Task: estimate the HSE result for 413 MAX phase Ti4AlN3.
Answer: formation energy per atom -1.6 eV per atom

Q: What does r²SCAN give for HfVCo2B6 (space group #12)?
A: The formation energy per atom is -0.6 eV per atom.

Q: What does GGA-PBEsol give for double perovskite Pb2FeMoO6?
A: The formation energy per atom is -1.5 eV per atom.

Q: What does GGA-PBEsol give for Al5N2P2Sb (space group R3m)?
A: The formation energy per atom is -0.4 eV per atom.

Task: estimate the MACE-MPA-0 (machine-learned potential) result for Ag2HgSiO4 (space group #82).
Answer: formation energy per atom -1.2 eV per atom

Q: What does r²SCAN give for Ru2Ag2Co (space group #160) (remark: doubtful: it includes the strain energy of another functional's geometry)?
A: The formation energy per atom is 0.3 eV per atom.

Task: estimate the vdW-DF-cx result for TiCu2Al5 (space group I4/mmm).
Answer: formation energy per atom -0.3 eV per atom

Q: What does GGA-PBEsol give for C4H7I2NO2 (space group #9)?
A: The formation energy per atom is -0.4 eV per atom.

Task: estimate the WC result for B4P3As (space group #156) (remark: doubtful: it includes the strain energy of another functional's geometry).
Answer: formation energy per atom -0.3 eV per atom

Task: estimate the PET-OMAD-S (machine-learned potential) result for ordered Ga0.25In0.75P0.5Sb0.5 (space group #38).
Answer: formation energy per atom -0.1 eV per atom

Q: What does PET-MAD-S 1.6+D3(BJ) (machine-learned potential) give for La2S2HF (space group #40)?
A: The formation energy per atom is -2.7 eV per atom.

Q: What does PET-OMat-S+D3(BJ) (machine-learned potential) give for BiTe2Cl4 (space group #2)?
A: The formation energy per atom is -0.9 eV per atom.

Task: estimate the TPSS result for ScTaCoSi2 (space group #12) (remark: doubtful: it includes the strain energy of another functional's geometry).
Answer: formation energy per atom -0.7 eV per atom

Q: What does mBEEF give for La2Au3Al4Ge (space group P-4m2) (remark: doubtful: it includes the strain energy of another functional's geometry)?
A: The formation energy per atom is -0.9 eV per atom.

Task: estimate the SevenNet-l3i5 (machine-learned potential) result for CuTiF6 (space group P-31c).
Answer: formation energy per atom -2.7 eV per atom

Q: What does PBEsol+D3(BJ) give for ordered Mg0.5Hg0.25Zn0.25Te (space group #160) (remark: doubtful: it includes the strain energy of another functional's geometry)?
A: The formation energy per atom is -0.4 eV per atom.